1. MnP-type NiSi (111) twin boundary with B in place of Si, 0.88 solute atoms per nm²: DFT (r2SCAN) (remark: not checked against measurements) segregation energy from the same sort of site in bulk NiSi (negative if bound) (most stable site) -0.51 eV